Computed values

SrRh2O6 in P-31m
functional: rev-vdW-DF2
density of states within about 0.4 eV of the Fermi level: 0.791 states/eV per atom
spin polarisation near the Fermi level: 1.54 %
largest spin moment on one atom: 0.530 μB

hexagonal Ag6InSn in #187
functional: DFT-r2SCAN
remark: doubtful
density of states within about 0.4 eV of the Fermi level: 0.251 states/eV per atom

monoclinic Hf3ZrV4C6N2 in #6
functional: r²SCAN+SOC
density of states within about 0.4 eV of the Fermi level: 0.371 states/eV per atom

monoclinic CaCu4In8 in #12, neutral indium vacancy (V_In) (site 1 of 4), 26-atom supercell
functional: DFT-r2SCAN
density of states within about 0.4 eV of the Fermi level: 0.310 states/eV per atom